| compound | symmetry | system | theory | remark | elastic-constant Debye temperature T_D [K] | observed |
|---|---|---|---|---|---|---|
| HgCdSe2 | #160 | - | MACE-MPA-0 (machine-learned potential) | - | 151.7 | - |
| SbAlPAs | #25 | - | PBEsol | - | 292.2 | - |
| austenite (elemental iron) | - | - | PBE | not the ground state | 596.0 | Fe (Im-3m): Debye temperature = 467 K (bulk Fe, approximate value) |
| FeSi (iron monosilicide) | #221 | - | WC | - | 652.1 | FeSi (epsilon, P213): Debye temperature = 494 K (from Mössbauer f-factor, 300-850 K, Mössbauer spectroscopy) |
| Al2Ga4P3Sb3 | #6 | - | PBEsol | doubtful | 313.7 | - |
| CoFeF4 | #65 | - | PBE | - | 396.8 | - |
| InBaO2I | #63 | - | PBE+D4 | - | 195.3 | - |
| Mo5W3N8 | #25 | ordered, space group Pmm2, 56% unlike pairs | PET-OMat-S (machine-learned potential) | - | 638.5 | - |